Calculated properties

When an O-vacancy–2H complex near the interface of an orthorhombic Hf$_{0.5}$Zr$_{0.5}$O$_{2}$(100) layer on amorphous SiO$_{2}$ (1.8 Å from interface 1, on the orthorhombic Hf$_{0.5}$Zr$_{0.5}$O$_{2}$ side) is calculated with r²SCAN (remark: one site in one model; shallow levels aren't counted; the passivant doesn't stay bonded at the defect; the defect moves or rebonds away from this site), the thermodynamically stable charge state at E$_{F}$ = E$_{VBM}$ of orthorhombic Hf$_{0.5}$Zr$_{0.5}$O$_{2}$ is 4 e and the favoured charge state with the Fermi level at the conduction band edge of orthorhombic Hf$_{0.5}$Zr$_{0.5}$O$_{2}$ is -2 e.
We ran r²SCAN on an O vacancy near the interface of orthorhombic Hf0.5Zr0.5O2(100) on amorphous Al2O3 (3.9 Å into the amorphous Al2O3 from interface 2, at a site bonded to 3 Al) (remark: one site in one model; shallow levels aren't counted; a nearby site is lower; a lower state of another sort isn't counted; includes a wider rearrangement of the stack; a lower structure may be missing) and found that its thermodynamically stable charge state at E$_{F}$ = E$_{VBM}$ of orthorhombic Hf$_{0.5}$Zr$_{0.5}$O$_{2}$ is 2 e and its favoured charge state with the Fermi level at the conduction band edge of orthorhombic Hf$_{0.5}$Zr$_{0.5}$O$_{2}$ is 0.00 e.